formula; symmetry; functional; E_f [eV/atom]
Pb2ZnSSe2; P-3m1; PBEsol; -0.48
ordered PbGe0.75Sn0.25; Cm; PBEsol; 0.24
Cs2OsO2Br4; C2/m; SevenNet-l3i5+D3(BJ) (machine-learned potential); -1.29
Cs2PdS2; Immm; mBEEF; -1.03